Simulation summary

Crystal & Space group & System & Method & Remark & Result \\
\hline
adsorbate-free hexagonal-phase La$_{2}$O$_{3}$(0001) & - & ordered monolayer of the carboxylic acid C9H18O2 (R-COOH → RCOO* + H*, R = octyl, H* on a surface anion), 3.74 molecules/nm², 2 per cell & rev-vdW-DF2 & this kind of calculation missed its lab check; such tilts were far too large; includes a rearrangement of the surface & average tail tilt angle from the surface normal 53 ° \\
amorphous 2:1:1 indium-gallium-zinc oxide & - & O atom (bonded to 3 In and 1 Ga; 3.44 Å from the defect) at an O vacancy with one H 2.6 Å away (charge -1; as H on metal; the missing O was bonded to 1 In, 1 Ga and 2 Zn; the metals nearest to the vacant site are Ga at 1.6 Å, In at 1.7 Å, Zn at 2.2 Å, Zn at 2.3 Å and Zn at 3.6 Å) & HSE06 on r2SCAN geometries & such values missed their lab check; a learned potential made the glass; metals trap two of the electrons, and in HSE06 such forms are almost never as stable as charge +1 & ¹⁷O quadrupole coupling constant (C_Q) -2.95 MHz \\
HfO2 & Pca21 & Sr on Hf's site next to Ta on Hf's site, charge 0, spin 1/2, about C1 symmetry, nucleus: Sr with 8 O at 2.31 to 3.05 Å, part of the defect, 2.32 Å from the atom with the most spin & PBEsol on HSE06 geometries & this charge is never the stable one; the electron may be partly the host's own & spin-up minus spin-down electron count in the atom's Voronoi cell 0.021 electrons \\
Rh(acac)(cod) adsorbed on Rh(111) precovered with 23.5 B per nm² & - & 1.57 nm² cell, acac: acetylacetonate, cod: 1,5-cyclooctadiene & RPBE//rev-vdW-DF2 & the same calculation in rev-vdW-DF2 missed its lab check on clean surfaces; the surface itself rearranges; an adsorbed state may be short-lived; the layer has a lower arrangement that the search missed; the search may have missed a lower arrangement of the layer; it binds differently on the clean surface & change in adsorbate binding energy from the clean surface (positive = weakened, negative = strengthened) -0.71 eV \\
As dangling bond with three Ga back bonds close to the interface of HfO$_{2}$ on (110) GaAs & - & 1.2 Å into the GaAs from interface 2, the lower (110) face of GaAs against HfO2, total charge 0, reaction: As• + HCl → As-Cl + H & r2SCAN meta-GGA & one path at one site in one model; not checked against measurements & ΔE$_{rxn}$ (separated reactants → separated products) 2.09 eV \\
HfO$_{2}$ (polar orthorhombic, No. 29) doped with Si and Ti on 3.12% and 3.12% of the cation sites respectively & - & 0 GPa, one Hf$_{30}$SiTiO$_{64}$ quasirandom supercell, spatially uniform +P to −P switching, tetragonal pathway & r2SCAN+rVV10 & not checked against measurements; the tetragonal structure is distorted & activation barrier for ferroelectric switching 49.1 meV per formula unit; energy of the switched state referenced to the as-built state, dopants staying on the same sites 4.4 meV per formula unit; spontaneous polarization P$_{s}$ (half the switched charge along c) 49.5 μC/cm² \\
near-interface Si dangling bond (back bonds: 2 Si, 1 O) in an Al$_{2}$O$_{3}$/SiO$_{2}$/Si(001) stack & - & 0.5 Å into the Si from interface 1, the upper (001) face of Si against SiO2, total charge 0, reaction: Si• + H2 → Si-H + H & HISS & one path at one site in one model; the same calculation in HSE06 missed its lab check & ΔE$_{rxn}$ (separated reactants → separated products) 0.82 eV \\
interstitially incorporated Mo in amorphous W$_{2}$N & - & relaxation started from the biggest holes in the network, averaged over sites & RPBE on r2SCAN geometries & the same calculation in r2SCAN missed its lab check; a learned potential made the glass; some hops end in hardly any well; single hops understate the barrier to diffusion & lowest hopping barrier (single jump) 1.07 eV \\
zinc-blende InP & F-43m & N on P's site next to Si on In's site, charge +1, atom: Si with 1 N at 1.79 Å and 3 P at 2.34 Å, part of the defect & HSE06 ΔSCF on r2SCAN geometries & such values missed their lab check; one k-point can split like atoms by about 0.3 eV; the frozen core may make Si's shifts 10 to 20% too large & Si 2p core-level binding energy shift relative to substitutional Si on the In site in charge state +1 0.21 eV \\
a shorted capacitor of polar (Pca21) ZrO2 (111) between Ru(0001) electrodes & - & 6 cation planes thick, hcp Ru strained to fit the film, abrupt single-domain model, polarization counted from cubic fluorite, with 1/2 O removed and 1/2 F added for each outermost cation at its top interface & TASK on r2SCAN+rVV10 geometries & not checked against measurements & polarisation-induced change in mean electron barrier Δφ$_{n}$ (both interfaces, up state minus down state) 0.03 eV \\
SiH3Cl adsorbed on Si-terminated C54-TiSi2(111) precovered with 3.9 (Cp) per nm² & - & slab area 1.82 × 10⁻¹⁴ cm² per cell & optB88-vdW//rev-vdW-DF2 & the same calculation in rev-vdW-DF2 missed its lab check on clean surfaces; the layer has a lower arrangement that the search missed & ΔE$_{ads}$ (negative for stable adsorption) -0.51 eV \\
Ga-doped polar orthorhombic ZrO$_{2}$ (Pca2₁) with Ga on 6.25% of cation sites and charge-compensating vacancies on 1.56% of O sites & - & -2% biaxial strain relative to the polar phase's (001) plane, lowest-energy orientation for this phase, one Zr$_{30}$Ga$_{2}$O$_{63}$ SQS cell & r2SCAN+rVV10 & not checked against measurements & pseudocubic short-axis length 4.950 Å; pseudocubic lattice parameter b$_{pc}$, with a$_{pc}$ ≤ b$_{pc}$ ≤ c$_{pc}$ 5.156 Å; largest of the three pseudocubic cell lengths 5.280 Å \\
CH$_{2}$CCHC adsorbed on Ir(111) with an C precoverage of 3.9 nm⁻² & - & slab area 1.03 × 10⁻¹⁴ cm² per cell & rev-vdW-DF2 & this method missed its lab check on clean surfaces; the search may have missed a lower arrangement of the layer & ΔE$_{form}$ (ref. CH$_{4}$(g) and H$_{2}$(g)) 4.41 eV; change in adsorbate binding energy from the clean surface (positive = weakened, negative = strengthened) 0.85 eV \\
HF cleavage of Si-C in SiF$_{3}$-CH$_{2}$NH$_{2}$(aq), a cluster model of a low-κ film as made or after plasma & - & microsolvated by 3 extra waters, 1 mol/L etchant, associative route & PBE0-D3(BJ)/SMD//B3LYP-D4 & this method missed its lab check & ΔG of the product complex vs. separated reactants (25 °C) -166.8 kJ mol⁻¹ \\
tetragonal SrTiO$_{3}$ & - & point defect Ru$_{Ti}$, N↑ − N↓ equivalent to 3 μB at q = +1 and 2 μB at q = 0 & DD-r2SCAN + one-dimensional multiphonon theory with HSE06 coupling & the carrier changes its orbital on the way; depends on the cell's size; may include a distortion of the host itself; from an extrapolated curve; other routes probably dominate; such values missed their lab check badly, and real capture can be far faster & direct nonradiative multiphonon electron capture cross section at T = 300 K, initial charge state +1 3e-16 cm² \\
gas-phase oxidative addition Rh(hfac)(CO) + N2H4 → Rh(hfac)(NH2)2(CO) & - & hfac: hexafluoroacetylacetonate & r2SCAN-D4//ωB97X-D3(BJ) & the same calculation in ωB97M-V missed its lab check on transition metals' reaction enthalpies & ΔH of reaction at 298 K -169.0 kJ mol⁻¹ \\
reaction Ru(dmpd)2* → Ru(dmpd)* + dmpd* on Ru(10-15) precovered with 5.9 O per nm² & - & 1.69 nm² cell, dmpd: 2,4-dimethylpentadienyl & optB88-vdW//rev-vdW-DF2 & the same calculation in rev-vdW-DF2 missed its lab check on clean surfaces' barriers; the layer rearranges into a higher form than its reference, and a lower one may exist; the search may have missed a lower arrangement of the layer; only an estimate, as no saddle converged; DFT didn't follow the whole path & forward barrier E$_{a}$,fwd, referenced to the adsorbed reactant 0.39 eV; saddle-point energy with respect to the gaseous reactant -2.33 eV \\
F/Si(100)-(2×1) with F-Si-Si-F dimers & - & etch step (*Si)2(*SiF)SiF + F(g) → (*Si)2SiF2 + *SiF• (F• breaking the Si-Si dimer bond; biaxially strained by -2%), simulation box with 1.14 nm² in-plane area & r2SCAN+rVV10 & not checked against measurements & ΔE$_{rxn}$ from isolated reactants to product -3.99 eV \\
RuSi & Pm$\bar{3}$m, no. 221 & triaxial tension, σ$_{1}$ = σ$_{2}$ = σ$_{3}$ & r2SCAN meta-GGA & - & elastic modulus under equal triaxial loading (3B = 3 × bulk modulus) 834 GPa \\
α-cristobalite SiO$_{2}$(101) with a single-silanol density of 4.9 nm⁻² & - & band of the O-H stretch of OH bonded to Hf and Si (one mode per cell) at the reacting site before the step O-HfCl(OH)2* + H2O → O-Hf(OH)3* + HCl (earlier: HfCl4 binds at O-H and loses Cl as HCl, then H2O replaces the grafted group's Cl with OH, releasing HCl (twice)), computational cell 1.6 nm² in area & rev-vdW-DF2 & not checked against measurements & integrated IR absorption intensity per cell, polarised along the surface normal 11 km/mol \\
clean Cu(111) surface & - & Cl atom (bonded to 3 Cu of the surface; one of 2 alike) of the adsorbed product of the step WCl4* → WCl3* + Cl* (earlier: WCl5 dissociates at its bond to Cl), 1.14 nm⁻² coverage & PBEsol ΔSCF on r2SCAN+rVV10 geometries & not checked against measurements; the product may have lower forms & BE(Cl 2p3/2) + Φ(adsorbate-free surface) − BE(Cl 2p3/2, Cl bonded to H in HCl gas) -4.10 eV \\
a shorted capacitor of polar (Pca21) Hf0.5Zr0.5O2 (111) between Pt(111) electrodes & - & 6 cation planes thick, ordered alloy, fcc Pt strained to fit the film, abrupt single-domain model, polarization counted from cubic fluorite, with 1/2 O removed and 1/2 N added for each outermost cation at its top interface, polarized toward the top interface & PBEsol on r2SCAN+rVV10 geometries & not checked against measurements; an electrode reconstructed & out-of-plane internal field E$_{int}$ in the film (positive if parallel to the polarization) -1.2 MV/cm \\
Ge & - & substitutional vanadium atom, at the measured lattice, charge -1, spin 1, about Td symmetry, nucleus: Ge with 4 Ge at 2.45 Å, 8.0 Å from the atom with the most spin, mean of 12 alike & HSE06 hybrid DFT & - & spin-up minus spin-down electron count in the atom's Voronoi cell -0.003 electrons; spin-up minus spin-down p occupation in the atom's PAW sphere -0.002 electrons \\
bixbyite In$_{2}$O$_{3}$ & - & Sn$_{In}$-Zn$_{In}$, charge +1, spin 1/2, on the In site with 6 O at a mean 2.19 Å and the In site with 6 O at a mean 2.19 Å, about C1 symmetry, nucleus: In with 6 O at 2.15 to 2.27 Å, 2.27 Å from the atom with the most spin & HSE06 hybrid DFT & a lower, rearranged state exists & e²Qq/h of ¹¹⁵In 171 MHz; nuclear quadrupole coupling asymmetry η 0.36; spin-up minus spin-down electron count in the atom's Voronoi cell -0.005 electrons; atomic s spin population ρ$_{s}$ (PAW sphere) -0.002 electrons; spin-up minus spin-down p occupation in the atom's PAW sphere -0.004 electrons; d-projected spin magnetization within the atom's PAW sphere -0.001 electrons \\
cubic Y$_{2}$O$_{3}$ & Ia$\bar{3}$, no. 206 & Al$_{Y}$-Hf$_{Y}$, charge -1, on the Y site with 6 O at 2.25 to 2.33 Å and the Y site with 6 O at 2.28 Å, atom: Al with 2 O at 1.77 to 1.79 Å, part of the defect & r2SCAN meta-GGA & - & ground-state Bader charge of Al 1.15 e \\
splitting of surface-bound SiH$_{3}$Cl into surface-bound SiH$_{2}$Cl and H on the Ni/Si-terminated (111) face of NiSi already carrying 2.6 PF$_{3}$ adsorbates per square nanometer & - & slab area 1.16 × 10⁻¹⁴ cm² per cell & r2SCAN+rVV10//rev-vdW-DF2 & the same calculation in rev-vdW-DF2 missed its lab check on clean surfaces' barriers; the clean surface's value is doubtful & transition-state energy relative to that on the clean surface, both referenced to the gas phase 0.29 eV \\
(0001) face of beta-Si$_{3}$N$_{4}$ carrying 6.0 NH$_{2}$ sites and 6.0 NH sites per nm² & - & band of the bend of NH bonded to two Si (the higher in wavenumber of 2 such; one mode per cell) at the reacting site before the step N-H* + Ru(EtCp)(dmpd) → N-Ru(EtCp)* + Hdmpd (dmpd = 2,4-dimethylpentadienyl), computational cell 1.5 nm² in area & DFT (PBEsol) & such values missed their lab check in r2SCAN+rVV10 & ν̃_harm 1186 1/cm \\
amorphous 3:1:1 indium-gallium-zinc oxide & - & O atom (neighbours In at 2.11 Å (which has 6 O), In at 2.11 Å (5 O), In at 2.17 Å (6 O), In at 2.58 Å (4 O); 3.72 Å from the defect) at an O vacancy holding one H (charge -1; as H on metal; the missing O was bonded to 2 In and 2 Zn; nearest metals Zn at 1.9 Å, In at 2.2 Å, In at 2.3 Å, Zn at 2.3 Å and Zn at 3.0 Å) & r2SCAN meta-GGA & such values missed their lab check; a learned potential made the glass; it may ionize in a larger cell; metals trap two of the electrons, and in HSE06 such forms are almost never as stable as charge +1 & ¹⁷O quadrupole coupling constant (C_Q) -1.49 MHz; asymmetry parameter of the nuclear quadrupole interaction 0.23 \\
rock salt Zn0.67Mg0.33O with Y on 12.5% of the cation sites and compensating vacancies on 6.25% of the cation sites & - & stress-free, one quasi-random Zn23Mg16Y6O48 cell & r2SCAN+rVV10 & - & volume per cation 20.24 Å3 \\
Hf$_{2}$Si$_{2}$O$_{5}$N$_{2}$ glass & - & reaction Hf-N + H2 → Hf-H + H-N of one molecule with one Hf-N bond, for cleavage of one typical Hf–N bond of length 2.22 Å, Hf center bound to 3 O and 4 N, departing N bound to 4 Hf, angles at N of 94°, 112° and 113° to the bond & rev-vdW-DF2 on r2SCAN+rVV10 geometries & barely checked against measurements; a learned potential made the glass; other bonds change too; probably about 0.2 eV too low, to judge by coupled cluster on molecules; the search is unsure in glasses with a metal; the attacked bond doesn't fully break & barrier to reaction from the molecule's energetically most favourable state beside the bond 2.09 eV \\
trigonal YOF & - & point defect C$_{i}$ & r2SCAN with HSE06 band edges & a lower state may be missing; an unsure finite-size correction; the host's gap may be too narrow & (2−/4−) level relative to the valence band maximum 5.67 eV; (2−/4−) level's depth below the conduction band minimum 0.96 eV \\
zircon-type ZrSiO$_{4}$ & - & F$_{O}$-H$_{i}$, charge 0, C1 symmetry, atom: the defect's H, with 1 Si as neighbours & r2SCAN meta-GGA & - & largest wavenumber from the one-atom partial Hessian (rest of the lattice frozen) 2309 1/cm; Einstein-oscillator wavenumber ν̃_E for one atom vibrating along its second-stiffest axis in an otherwise rigid lattice 1344 1/cm; lowest principal Einstein frequency of the atom with the rest of the lattice held fixed 738 1/cm \\